Computed values

When a surface Ir atom (bonded to 9 Ir, and to Si of the adsorbate; 0.1 Å above the adsorbate-free surface's top heavy atom) beside reacted SiH3 (split into SiH (on Ir) and 2 × H (on Ir)) on bare Ir(111) (coverage 0.98 per nm²) is calculated with PBEsol ΔSCF on r2SCAN+rVV10 geometries (remark: its lab check passed, but had no case like this; other products may be lower), the Ir 4f7/2 core-level binding energy relative to EF (calibrated against one experimental peak) is 60.43 eV and the EB(Ir 4f7/2) − EB(substrate Ir 4f7/2) is -0.38 eV.